Simulation summary

BaErCuS3 in Cmcm was studied in r²SCAN (remark: 4f moments left out), where its net moment equals 0.00 μB per atom.
V4C2N in P4122 was studied in r²SCAN, where its net moment equals 0.00 μB per atom.
Within HSE06, Li2SiF6 (lithium fluorosilicate) in P31c is found to have a net moment of 0.00 μB per atom.
Within r2SCAN+U, NiRhO5As in C2/c is found to have a net moment of 0.00 μB per atom.
Within r2SCAN+rVV10, CuLuYb2Se4 in Cmc21 is found to have a net moment of 0.00 μB per atom.
Within r²SCAN, Li2BaSn2N4 in C2/m is found to have a net moment of 0.00 μB per atom.
kesterite-type CZGS was studied in r²SCAN, where its net moment equals 0.00 μB per atom.
Mn3AsN in P-4m2 was studied in r²SCAN, where its net moment equals 0.00 μB per atom.
LiBO2 (lithium metaborate) in I-42d was studied in r2SCAN+rVV10, where its net moment equals 0.00 μB per atom.
HoScO3 (holmium scandate) in Cm was studied in r²SCAN (remark: 4f moments left out), where its net moment equals 0.00 μB per atom.
Ge5B2O13 in C2 was studied in GGA-PBE, where its net moment equals 0.00 μB per atom.
Within r²SCAN, NaPH2 (sodium dihydrogen phosphide) in Cmcm is found to have a net moment of 0.00 μB per atom.
Within r²SCAN, BiPd2LaSb in P4/nmm is found to have a net moment of 0.00 μB per atom.
Co5Ga4Ge3 in R-3m was studied in r²SCAN, where its net moment equals 0.00 μB per atom.
Within GGA-PBE, Au2Y3 in P4/mbm is found to have a net moment of 0.00 μB per atom.
Within r²SCAN, BaKF3 in Pm-3m is found to have a net moment of 0.00 μB per atom.
Within r²SCAN, BaSb2O4 in P21 is found to have a net moment of 0.00 μB per atom.
Within r2SCAN+rVV10, AuNa2 in I4/mcm is found to have a net moment of 0.00 μB per atom.
Within r²SCAN, OsTa2B2 in P4/mnc is found to have a net moment of 0.00 μB per atom.
Ga2Pd2Sr in I4/mmm was studied in r²SCAN, where its net moment equals 0.00 μB per atom.
CuInGaO4 in P2/m was studied in r²SCAN, where its net moment equals 0.00 μB per atom.
Within HSEsol, CdBaS2 in I-42d is found to have a net moment of 0.00 μB per atom.
Within r²SCAN, Be2Ti5B4 in Imm2 is found to have a net moment of 0.00 μB per atom.
MnGeO4 in P21/c was studied in r2SCAN+U, where its net moment equals 0.00 μB per atom.